{"compound": "TiN(001)/a-HfO2/TiN(001) stack with 5.2 extra O atoms per nm²", "system": "Hf atom (bonded to 6 O at 1.96 to 2.54 Å; 2.6 Å from the defect's centre; 5.5 Å into the amorphous HfO2 from the electrode's outer plane) at an O vacancy (4.2 Å into the amorphous HfO2 from the electrode's outer plane) in a stack", "method": "DFT-r2SCAN", "remark": "one small model of the interface; the stack has a lower, rebuilt form; includes a wider rearrangement of the stack; atoms move off their sites; the defect has rebonded away from its first site", "Bader charge of Hf (ground state) [e]": 2.71, "gain of electrons on the atom with a core hole (in the bands within about 1 eV of the Fermi level)": 0.31}
{"compound": "HZO (HfZrO4)", "space_group": "Pc, no. 7", "system": "N_i defect, polar orthorhombic phase, Hf and Zr in alternate (001) planes, charge -1, on the O site with 2 Zr at 2.04 to 2.16 Å and 1 Hf at 2.13 Å, atom: Hf with 7 O at 2.04 to 2.87 Å and 1 N at 2.15 Å, 2.2 Å from the defect", "method": "DFT-r2SCAN", "Bader charge of Hf (ground state) [e]": 2.61, "change in the Bader charge of Hf (from the perfect crystal) [e]": -0.05}
{"compound": "hydroxylated monoclinic HfO2(-111), with 2.3 terminal OH and 2.3 bridging OH per nm²", "system": "Hf atom (in C12H27HfO3; bonded to 3 O, and to 2 O of the surface) of the adsorbed product of the step O-H* + Hf(OtBu)4 → O-Hf(OtBu)3* + tBuOH, coverage 0.76 per nm²", "method": "r2SCAN on r2SCAN+rVV10 geometries", "remark": "the product may have lower forms", "Bader charge of Hf (ground state) [e]": 2.54, "Bader charge of Hf (with the core hole, counting its charge) [e]": 2.67, "adsorbate's gain of Bader electrons with the core hole (which overstates the charge transfer)": 0.39}
{"compound": "ruthenium aluminide (RuAl)", "space_group": "Pm-3m, no. 221", "system": "hafnium on a ruthenium site at an antiphase domain boundary lying on (112), 1/2[11-1] shift, after a sideways translation away from the ideal geometry", "method": "DFT-r2SCAN", "Bader charge of Hf (on the site nearest the fault plane) [e]": 1.34, "distance from Hf to its nearest atom (on the site nearest the fault plane) [Å]": 2.558, "Bader charge of Hf (far from the fault) [e]": 1.29, "distance from Hf to its nearest atom (far from the fault) [Å]": 2.753, "relaxation volume (far from the fault) [Å³]": 9.8}
{"compound": "amorphous HfO2 between Ru(0001) electrodes", "system": "Hf atom (bonded to 7 O at 2.03 to 2.45 Å; 5.4 Å into the amorphous HfO2 from the electrode's outer plane) in a stack", "method": "DFT-r2SCAN", "remark": "one small model of the interface; the stack has a lower, rebuilt form", "Bader charge of Hf (ground state) [e]": 2.71}
{"compound": "bare Ru(0001)", "system": "Hf atom (bonded to 12 C) of intact adsorbed HfCp2Me2, coverage 0.99 per nm²", "method": "r2SCAN on r2SCAN+rVV10 geometries", "remark": "at best metastable, as a reacted form is lower; a charge-transfer final state, so the main line may lie higher", "Bader charge of Hf (with the core hole, counting its charge) [e]": 1.91, "adsorbate's gain of Bader electrons with the core hole (which overstates the charge transfer)": 0.87}
{"compound": "amorphous HfO2 film with TaN(001) top and bottom electrodes", "system": "Hf atom (bonded to 6 O at 2.02 to 2.31 Å and 1 N at 2.36 Å; 2.3 Å into the amorphous HfO2 from the electrode's outer plane) in a stack", "method": "DFT-r2SCAN", "remark": "one small model of the interface", "Bader charge of Hf (ground state) [e]": 2.66, "gain of electrons on the atom with a core hole (in the bands within about 1 eV of the Fermi level)": 0.50}
{"compound": "amorphous SiO2 with 4.1 OH groups/nm²", "system": "Hf atom (in ClHf; bonded to Cl, and to 3 O of the surface) of the adsorbed product of the step O-H* + (O)2HfCl2* → (O)3HfCl* + HCl (earlier: HfCl4 binds at O-H and loses Cl as HCl, then the grafted group loses Cl as HCl to another O-H), θ = 0.69 nm⁻²", "method": "r2SCAN on r2SCAN+rVV10 geometries", "remark": "one small patch, and a learned potential made the glass; the surface is metastable, as it has a lower form; the product may have lower forms", "Bader charge of Hf (ground state) [e]": 2.54, "Bader charge of Hf (with the core hole, counting its charge) [e]": 2.67, "adsorbate's gain of Bader electrons with the core hole (which overstates the charge transfer)": 0.61}
{"compound": "fluorinated wurtzite ZnO(10-10), with 11.9 F per nm²", "system": "Hf atom (in Cl3Hf; bonded to 3 Cl, and to 2 F and O of the surface) of reacted HfCl4 (split into Cl3Hf (on F, O and Zn) and Cl (on Zn)), θ = 0.75 nm⁻²", "method": "r2SCAN on r2SCAN+rVV10 geometries", "remark": "the surface is metastable, as it has a lower form; other products may be lower", "Bader charge of Hf (ground state) [e]": 2.57}
{"compound": "lone Hf atom on a substrate-free pristine 1H-MoSe2 single layer", "system": "relaxed adsorption geometry", "method": "r2SCAN+rVV10", "Bader charge of Hf [e]": 1.06, "Hirshfeld moment of Hf [μB]": 1.91, "net spin moment [μB]": 4, "shortest Hf-Se distance [Å]": 2.54, "shortest Hf-Mo distance [Å]": 3.31}
{"compound": "bare NiSi(010), in the setting Pnma, whose b is the shortest axis", "system": "Hf atom (bonded to 4 Cl, and to 2 Ni and Si of the surface) of intact adsorbed HfCl4, coverage 0.89 per nm²", "method": "r2SCAN on r2SCAN+rVV10 geometries", "remark": "the thin slab distorts; the surface is metastable, as it has a lower form", "Bader charge of Hf (ground state) [e]": 2.11, "Bader charge of Hf (with the core hole, counting its charge) [e]": 1.80, "adsorbate's gain of Bader electrons with the core hole (which overstates the charge transfer)": 1.08}
{"compound": "InGaZnO4", "space_group": "P2/m", "system": "Hf on In's site next to Hf on In's site, Ga and Zn ordered in rows, charge +2, on the In site with 6 O at 2.17 to 2.23 Å, atom: Hf with 7 O at 2.08 to 2.30 Å, part of the defect", "method": "DFT-r2SCAN", "Bader charge of Hf (ground state) [e]": 2.66}